DFT results

Compound & Space group & System & Method & Result \\
\hline
VWMoPd & I4mm & - & PET-MAD-S 1.6 (machine-learned potential) & Voigt–Reuss–Hill shear modulus 68.74 GPa; polycrystalline Young's modulus (Hill) 185.6 GPa; maximum zone-centre vibrational frequency of the computational cell 266.2 1/cm; E_mix (ref. V2MoPd and W2MoPd, both P4/nmm) 16.04 meV atom⁻¹; polycrystalline Poisson's ratio ν (Hill average) 0.350; polycrystalline longitudinal sound velocity 4.973 km s⁻¹ \\
NbMo3 & P4/mmm, tetragonal & Ti-for-Nb substitution (Ti_{Nb}), 1 in 8 & PET-OMAD-S (machine-learned potential) & ΔE_sub -0.23 eV \\
Mn2FeC6N6 & P-31m, trigonal & neutral vacant Mn site (Vac_{Mn}), 30-atom cell & SCAN+rVV10 & computed maximum gap around the Fermi energy 0.803 eV; computed electronic gap between occupied and empty levels 0.642 eV \\
NiAlP & F-43m, cubic & - & r²SCAN & lattice parameter a 5.431 angstrom; density 4.837 g/cm³; ⟨d_NN⟩ 2.352 angstrom; shortest interatomic distance 2.352 angstrom \\
ZrCu2In & - & (110)-oriented film, about 9 Å thick, with Ag for the outermost Cu & GGA-PBEsol & ⟨d_NN⟩ 2.742 angstrom; thickness d from the bottommost to the topmost atom 7.957 angstrom; substituent–host NN distance in the slab 2.828 angstrom \\
CsRb4F5 & C2/m & (100) surface, 17.4 Å film & r²SCAN & CBM depth below vacuum 0.74 eV \\
ThAu2Si2 & I4/mmm & (100) surface, 4.3 Å film & r²SCAN & WF 4.22 eV \\
CaPt2Au4 & I4/mmm, tetragonal & - & r²SCAN & computed band gap 0.00 eV \\